| Formula | Symmetry | System | Functional | Remark | Result |
|---|---|---|---|---|---|
| cubic LaTiO3 | - | - | WC | - | density of states within about 0.2 eV of the Fermi energy 0.394 states/eV per atom |
| A7 Sb | - | +1% biaxial strain in the (0001) plane | PBEsol+D3(BJ) | doubtful | density of states within about 0.2 eV of the Fermi energy 0.080 states/eV per atom |
| MgCd2CuO4 | #156 | - | r2SCAN | - | density of states within about 0.2 eV of the Fermi energy 0.379 states/eV per atom; spin polarisation near the Fermi level -93.02 %; maximum local spin moment 0.614 μB |
| GaRu3C | #221 | on the lattice of ZrRu3C | PBE | - | density of states within about 0.2 eV of the Fermi energy 1.029 states/eV per atom; Hill shear modulus 103.2 GPa; Young's modulus E in the Hill approximation 263.9 GPa; stiffness matrix element C11 396.2 GPa; stiffness matrix element C12 99.47 GPa; stiffness matrix element C44 80.66 GPa |
| Si3CSn2 | #156 | at 8 GPa | PBE | - | density of states within about 0.2 eV of the Fermi energy 0.358 states/eV per atom |
| HfNbAlC | #164 | - | PBE | - | density of states within about 0.2 eV of the Fermi energy 0.329 states/eV per atom |
| Au3Ga3S2Se4 | - | nanosheet | PBEsol | - | density of states within about 0.2 eV of the Fermi energy 0.455 states/eV per atom |
| AgBSi | #194 | at 5 GPa | r2SCAN | - | density of states within about 0.2 eV of the Fermi energy 0.138 states/eV per atom |
| Co4HfNbSi4 | #65 | +2.4% biaxial strain in the (010) plane | LDA | - | density of states within about 0.2 eV of the Fermi energy 0.593 states/eV per atom; energy relative to the unstrained structure 16.53 meV/atom; average of the two in-plane principal stresses (tension taken as positive) 8.150 GPa |
| HfV | #187 | - | PBE | - | density of states within about 0.2 eV of the Fermi energy 1.385 states/eV per atom; average Fermi velocity 2.412 10⁵ m/s; spin polarisation near the Fermi level 48.72 %; maximum local spin moment 0.959 μB |
| TmHg | #221 | - | PBEsol | - | density of states within about 0.2 eV of the Fermi energy 4.182 states/eV per atom; average Fermi velocity 0.908 10⁵ m/s; spin polarisation near the Fermi level -87.05 %; maximum local spin moment 1.280 μB |
| BeMnSbCl | #8 | - | LDA | - | density of states within about 0.2 eV of the Fermi energy 0.160 states/eV per atom; maximum local spin moment 4.190 μB |
| WTiSi2 | #26 | -0.75% uniaxial strain along [010] | BLYP | - | density of states within about 0.2 eV of the Fermi energy 0.722 states/eV per atom |
| Cu3Bi | #225 | - | RPBE | - | density of states within about 0.2 eV of the Fermi energy 0.363 states/eV per atom; average Fermi velocity 7.614 10⁵ m/s |
| SiC | #156 | at 2 GPa | PBE | - | density of states within about 0.2 eV of the Fermi energy 0.188 states/eV per atom |
| WMoN | #109 | +2% uniaxial strain along [110] | LAK | - | density of states within about 0.2 eV of the Fermi energy 0.544 states/eV per atom |